DFT results

intermetallic Au4Ag(001) surface [Immm], 14.7 Å thick layer | PBEsol (remark: doubtful: it includes the strain energy of another functional's geometry) | surface energy 1.18 J m-2
intermetallic PtCu(100) surface [C2/m], 10.6 Å thick layer | PBEsol | surface energy 2.17 J m-2
Ge4SiC3(11-20) surface [P3m1], 8.4 Å thick layer | PET-OMAD-S (machine-learned potential) | surface energy 1.01 J m-2
Ni2B [I4/mcm], (101) surface, 6.5 Å film | PBE+rVV10L (remark: doubtful: it includes the strain energy of another functional's geometry) | surface energy 2.63 J m-2
yttrium scandium nitride YSc4N5 [I4/m], (001) slab, 4.6 Å thick layer | PBEsol | surface energy 1.18 J m-2
LiBGeO4 [I-4], (100) surface, 4.5 Å film | PBE (remark: doubtful: it includes the strain energy of another functional's geometry) | surface energy 1.39 J m-2
intermetallic HfMg(11-20) surface [P-6m2], 6.1 Å thick layer | PBE | surface energy 1.32 J m-2
ordered Sb2S1.5Te1.5(010) surface [Cm], 6.1 Å thick layer | PBEsol | surface energy 0.33 J m-2
TiGeO4(100) surface [Pmn21], 4.4 Å thick layer | MACE-MPA-0 (machine-learned potential) | surface energy 1.60 J m-2
ZnTiMoO6 [Cm], (010) surface, 7.3 Å film | PBE (remark: doubtful: it includes the strain energy of another functional's geometry) | surface energy 0.43 J m-2
cadmium(II) oxide(110) surface [F-43m], 5.5 Å thick layer | PET-OMAD-S (machine-learned potential) | surface energy 0.86 J m-2; vs observed: CdO (Fm-3m): mean surface energy = 0.5 J/m² (rough surface enthalpy from heat of dissolution of powder, heat of solution calorimetry)
ruthenium nickel germanide RuNiGe2 [Pmn21], (010) slab, 16.8 Å thick layer | MS2 (remark: doubtful: it includes the strain energy of another functional's geometry) | surface energy 2.60 J m-2
zirconium orthogermanate(100) surface [I-4m2], 7.6 Å thick layer | r2SCAN (remark: doubtful: it includes the strain energy of another functional's geometry) | surface energy 0.97 J m-2
intermetallic CrCoCu(100) surface [Imm2], 6.2 Å thick layer | PBEsol (remark: doubtful) | surface energy 2.95 J m-2
Na2LiF3 [P-3m1], (10-10) surface, 8.2 Å film | PBE | surface energy 0.64 J m-2
ScCu2N2Cl [P-6m2], (11-20) surface, 9.5 Å film | AM05 (remark: doubtful: it includes the strain energy of another functional's geometry) | surface energy 0.61 J m-2